First-principles data

[DFT-PBEsol] Ni2CoTaO6 in R3: atomic volume = 10.0 A^3/atom
[DFT-PBEsol] CsCrTeO6 in P312, at 5 GPa: atomic volume = 15.2 A^3/atom